{"formula": "intermetallic Sr₄GaBi", "sg": "C2/c, monoclinic", "xc": "MGGAC", "density of electronic states g(E) within roughly 0.4 eV on either side of the Fermi level [states/eV per atom]": 0.566}
{"formula": "Fe5B2Si", "sg": "Fmmm", "case": "Ga substituting for Si, 1 in 4", "xc": "PBEsol", "density of electronic states g(E) within roughly 0.4 eV on either side of the Fermi level [states/eV per atom]": 0.900, "spin polarization near E_F [%]": -40.66, "net spin magnetization integrated over the cell [μ_B]": 31.71, "maximum spin magnetic moment on a single atom [μ_B]": 1.929}
{"formula": "Nb3Hg2", "sg": "I4/mmm", "xc": "BEEF-vdW", "density of electronic states g(E) within roughly 0.4 eV on either side of the Fermi level [states/eV per atom]": 0.743}
{"formula": "Pd3AuP8", "sg": "R-3", "case": "S substituting for P (next to 1 P and 3 Pd), 12.5% S", "xc": "LAK", "density of electronic states g(E) within roughly 0.4 eV on either side of the Fermi level [states/eV per atom]": 0.386}
{"formula": "Zn₃GeSb₄", "sg": "I4̄2m, tetragonal", "case": "neutral antisite Sb on the Zn sublattice (site 1 of 2), 32-atom cell", "xc": "r2SCAN", "density of electronic states g(E) within roughly 0.4 eV on either side of the Fermi level [states/eV per atom]": 0.361}
{"formula": "NiPtCu12", "sg": "P-1", "xc": "HSE06", "density of electronic states g(E) within roughly 0.4 eV on either side of the Fermi level [states/eV per atom]": 0.270, "mixing energy relative to NiCu₆ and PtCu₆ in the C2/m structure [meV per atom]": -6.023}
{"formula": "hafnium boride HfB₁₂", "sg": "Fm3̄m, cubic", "xc": "HSEsol", "density of electronic states g(E) within roughly 0.4 eV on either side of the Fermi level [states/eV per atom]": 0.083}
{"formula": "yttrium gold silicide Y₂Au₂Si₃", "sg": "P2₁/m, monoclinic", "xc": "PBEsol", "density of electronic states g(E) within roughly 0.4 eV on either side of the Fermi level [states/eV per atom]": 0.287}